We ran RPBE//rev-vdW-DF2 on Co(tmeda)Cl2 adsorbed on Si-terminated CoSi2(111) precovered with 6.1 Co per nm² (1.49 nm² cell, tmeda: tetramethylethylenediamine) (remark: the same calculation in rev-vdW-DF2 missed its lab check on clean surfaces; an adsorbed state may be short-lived) and found that its binding energy to the surface (negative if bound) is -0.46 eV.
When the H$_{2}$O$_{2}$/β-Si$_{3}$N$_{4}$(0001) adsorption system, bare surface (adsorbed without dissociation, 0.67/nm²) is calculated with rev-vdW-DF2//r2SCAN+rVV10 (remark: not checked against measurements; the surface is metastable, as it has a lower form; at best metastable, as a reacted form is lower in r2SCAN+rVV10), the ΔE$_{ads}$ (negative means binding) is -1.82 eV.
When O$_{3}$ adsorbate on a bare α-Al$_{2}$O$_{3}$(1-102) slab (adsorbed without dissociation, 0.82/nm²) is calculated with HSE06-D3//r2SCAN+rVV10 (remark: the gap nearly closes, so it's sensitive to the cell and method), the ΔE$_{ads}$ (negative means binding) is -0.74 eV.
When AsH$_{3}$ bound to hydroxylated bixbyite-phase In$_{2}$O$_{3}$(111), areal density of bridging OH 3.4/nm² (adsorbed without dissociation, 0.56/nm²) is calculated with RPBE-D3//r2SCAN+rVV10 (remark: not checked against measurements), the ΔE$_{ads}$ (negative means binding) is -0.44 eV.
When CoCp(CO)2 adsorbed on Ir(111), with a quarter layer of O in fcc hollows (2×2) (adsorbed without dissociation, 0.98/nm²) is calculated with vdW-DF2 (remark: not checked against measurements; at best metastable, as a reacted form is lower in r2SCAN+rVV10; a bond of the surface opens), the ΔE$_{ads}$ (negative means binding) is -0.87 eV.
When Ni(iPr-amd)2 adsorbed on Ni/Si-terminated NiSi(111) precovered with 3.9 Cl per nm² (1.54 nm² cell, iPr-amd: N,N'-diisopropylacetamidinate) is calculated with r2SCAN+rVV10//rev-vdW-DF2 (remark: the same calculation in rev-vdW-DF2 missed its lab check on clean surfaces; the surface itself rearranges; the layer rearranges into a higher form than its reference, and a lower one may exist; an adsorbed state may be short-lived; the search may have missed a lower arrangement of the layer), the binding energy to the surface (negative if bound) is -2.56 eV.
We ran RPBE-D3//r2SCAN+rVV10 on RuCp2 adsorbed on hydroxylated MgO(111), with 13.1 bridging OH per nm² (adsorbed without dissociation, 1.09/nm²) (remark: not checked against measurements) and found that its ΔE$_{ads}$ (negative means binding) is -0.74 eV.
We ran HSE06-D3//r2SCAN+rVV10 on MgCp2 adsorbed on hydroxylated monoclinic HfO2(001), with 7.6 bridging OH per nm² (adsorbed without dissociation, 0.95/nm²) (remark: not checked against measurements; partly dissociated, with a bond stretched by over 18%) and found that its ΔE$_{ads}$ (negative means binding) is -1.42 eV.
We ran optB88-vdW//rev-vdW-DF2 on HCHO adsorbed on Ru(0001) precovered with 2,4-dimethylpentadienyl at 1.3 per nm² (1.59 nm² cell, dmpd: 2,4-dimethylpentadienyl) (remark: the same calculation in rev-vdW-DF2 missed its lab check on clean surfaces) and found that its binding energy to the surface (negative if bound) is -1.49 eV.
We ran rev-vdW-DF2 on WCl$_{5}$ on the bare platinum (111) surface (adsorbed without dissociation, 0.94/nm²) (remark: the same calculation in r2SCAN+rVV10 missed its lab check) and found that its ΔE$_{ads}$ (negative means binding) is -2.56 eV.
When AlH3(N(CH3)3) adsorbed on Al-terminated θ-CuAl2(001) precovered with 2.2 hfac per nm² (1.83 nm² cell, hfac: hexafluoroacetylacetonate) is calculated with RPBE//rev-vdW-DF2 (remark: the same calculation in rev-vdW-DF2 missed its lab check on clean surfaces; the surface itself rearranges; the layer rearranges into a lower form than its reference; the layer has a lower arrangement that the search missed; the search may have missed a lower arrangement of the layer), the binding energy to the surface (negative if bound) is -0.37 eV.
When CF2 adsorbed on hydroxylated monoclinic ZrO2(001), with 7.5 bridging OH per nm² (coverage 0.93 per nm², intact) is calculated with ωB97M-V//r2SCAN+rVV10 (remark: not checked against measurements; at best metastable, as a reacted form is lower in r2SCAN+rVV10), the ΔE$_{ads}$ (negative means binding) is -1.33 eV.